Computed values

r²SCAN+rVV10 predicts that MoTeSe [P6_3mc, #186] has a formation energy of -0.5 eV per atom.

r2SCAN meta-GGA gives CuTb8Ag8Rb15Cl48 [R3m, #160] a formation energy of -2.1 eV per atom.

r2SCAN meta-GGA gives rorisite (CaClF) a bulk modulus of 56 GPa.

HSE06 hybrid DFT predicts that Cd3SiO5 [P4/nmm] has a calculated band gap of 2.5 eV.

r2SCAN meta-GGA predicts that the (201) RuPdO4 surface [Cmmm, #65] has a work function of 6.2 eV.

r2SCAN meta-GGA predicts that the (010) NiY2N surface [Cmcm, #63] (ISPIN = 1) has a surface energy of 1.0 J/m².

r2SCAN meta-GGA predicts that Ga2IrCa6 [P-62m, #189] has a magnetic moment of 0.0 μB per atom.

vdW-DF3-opt2 predicts that W18HgS35 [P3m1, #156] has a formation energy of -0.8 eV per atom.